Simulation summary

With r2SCAN+rVV10, we obtain for a single Cu atom adsorbed on clean InAs(110) (remark: the adatom is metastable, as it's lower once it enters or rearranges the surface) a distance to the nearest As atom (at its lowest site) of 2.38 Å, a height above the clean surface's outermost atom (at its lowest site) of -0.28 Å, a Bader charge (at its lowest site) of 0.10 e and a magnitude of its Hirshfeld spin moment (at its lowest site) of 0.20 μB.